Calculated properties

Calculations on (ethylcyclopentadienyl)(pyrrolyl)ruthenium adsorbed on a full inhibitor layer of acetic acid (bound by AcOH + OH* → C2H3O2* + H2O; 3.4 per nm²), less one molecule per cell, on amorphous SiO2 with 4.1 OH/nm² (supercell area of 1.45 nm²) with r2SCAN+rVV10 (remark: one patch of a glass that a learned potential made; the slab has a lower form) yield a minimum N(molecule)–H(surface) distance of 1.63 Å, a z-position of the precursor Ru relative to the top heavy atom of the undisturbed layer of 0.3 Å and a net Bader charge on the adsorbed molecule of 0.08 e.